First-principles data

We ran DFT-LDA on SrIrGe3 (space group #107) (remark: doubtful: it includes the strain energy of another functional's geometry) and found that its formation energy from the elements is -0.61 eV per atom. We ran vdW-DF-cx on Nb substituting for Ta (site 3 of 3) in Ta3WO6 (space group R3) (1 in 12) (remark: doubtful: the cells may differ in a second way, such as a distortion that only some of them made, so their differences needn't come from the stated change) and found that its density of states within about 0.4 eV of the Fermi energy is 0.331 states/eV per atom.